Computed values

Q: What does LDA give for O substituting for H in fluorite-type ScH2 [Fm-3m] (12.5% O)?
A: The density of electronic states g(E) within roughly 0.4 eV on either side of the Fermi level is 0.319 states/eV per atom.

Task: estimate the r2SCAN result for In replacing Mg (next to 10 Mg and 2 Sb) in orthorhombic magnesium copper antimonide Mg$_6$CuSb [Amm2] (doped with 4.17% indium).
Answer: density of electronic states g(E) within roughly 0.4 eV on either side of the Fermi level 0.308 states/eV per atom

Q: What does revPBE give for trigonal tungsten molybdenum carbide WMoC$_2$ [P-3m1]?
A: The density of electronic states g(E) within roughly 0.4 eV on either side of the Fermi level is 0.304 states/eV per atom.

Task: estimate the PBEsol result for a neutral Mo vacancy (site 1 of 2) in hexagonal MoAs (molybdenum monoarsenide) [P6$_3$/mmc] (supercell size: 32 atoms).
Answer: density of electronic states g(E) within roughly 0.4 eV on either side of the Fermi level 0.508 states/eV per atom

Task: estimate the WC result for a neutral Ir vacancy in cubic Li$_2$IrIn intermetallic [F-43m] (supercell size: 32 atoms).
Answer: density of electronic states g(E) within roughly 0.4 eV on either side of the Fermi level 0.346 states/eV per atom

Q: What does LDA give for cubic PtHg$_4$ intermetallic [Im-3m]?
A: The density of electronic states g(E) within roughly 0.4 eV on either side of the Fermi level is 0.051 states/eV per atom.

Q: What does r2SCAN give for monoclinic titanium chromium molybdenum nitride Ti$_4$CrMoN$_6$ [C2/m]?
A: The density of electronic states g(E) within roughly 0.4 eV on either side of the Fermi level is 0.356 states/eV per atom, the spin polarization near the Fermi level is -9.24 % and the maximum local spin moment is 2.119 μ_B.

Q: What does r2SCAN give for Ge replacing Si in tetragonal calcium palladium silicide CaPd$_2$Si$_2$ [I4/mmm] (substitution level 1/10)?
A: The density of electronic states g(E) within roughly 0.4 eV on either side of the Fermi level is 0.486 states/eV per atom.

Q: What does PBEsol give for a neutral Si vacancy (next to 4 Ge) in orthorhombic Si$_2$CGe [Pmm2] (supercell size: 32 atoms) (remark: doubtful)?
A: The density of electronic states g(E) within roughly 0.4 eV on either side of the Fermi level is 0.193 states/eV per atom.

Q: What does optB88-vdW give for α-tungsten diphosphide?
A: The density of electronic states g(E) within roughly 0.4 eV on either side of the Fermi level is 0.328 states/eV per atom.

Q: What does PBEsol give for a neutral Mo-on-Ag antisite defect in monoclinic Mo$_3$Ag intermetallic [P2/m] (supercell size: 24 atoms)?
A: The density of electronic states g(E) within roughly 0.4 eV on either side of the Fermi level is 0.727 states/eV per atom.

Q: What does PBE give for Au replacing Pt (next to 8 Co and 4 Mn) in tetragonal Mn$_3$Co$_3$Pt$_2$ intermetallic [P4mm] (doped with 25% gold) (remark: not the ground state)?
A: The density of electronic states g(E) within roughly 0.4 eV on either side of the Fermi level is 1.038 states/eV per atom, the spin polarization near the Fermi level is -37.52 %, the total spin moment per cell is 33.38 μ_B and the maximum local spin moment is 3.560 μ_B.